We ran r2SCAN+rVV10 on SiH4 on clean amorphous HfO2 (associative (non-dissociative) adsorption at 0.84 nm⁻²) (remark: one small patch, and a learned potential made the glass; at best metastable, as a reacted form is lower in r2SCAN+rVV10) and found that its min. d(Si–Hf), adsorbate Si to surface Hf is 2.85 Å, its min. d(H–Hf), adsorbate H to surface Hf is 1.94 Å, its min. d(Si–O), adsorbate Si to surface O is 1.74 Å and its largest Δr(Si–H) upon adsorption is 0.192 Å.
We ran rev-vdW-DF2 on SiH3I* on Si-terminated HfSi(210) (cell axes b < c < a) (remark: some starts fell apart, so it may be short-lived) and found that its minimum bond length from adsorbed-species silicon to surface hafnium is 2.67 Å, its shortest Si(adsorbate)–Si(surface) bond length is 2.68 Å, its minimum bond length from adsorbed-species hydrogen to surface hafnium is 1.97 Å, its minimum bond length from adsorbed-species iodine to surface hafnium is 3.01 Å, its r_max(Si–H), adsorbate-internal bonds is 1.64 Å and its Si–I bond distance in the adsorbate is 2.83 Å.